compound & space group & system & method & remark & transition level above valence band (+2/+1) [eV] & transition level below conduction band (+2/+1) [eV] \\
\hline
α-quartz SiO$_2$ & P3$_2$21, trigonal & point defect Fe$_{\mathrm{Si}}$ & DD-RSH-CAM & less sure for a partly filled d or f shell; the carriers may be the host's own; a charge may not be stable; the host's gap may be too wide; this method missed its lab check & 1.36 & 9.57 \\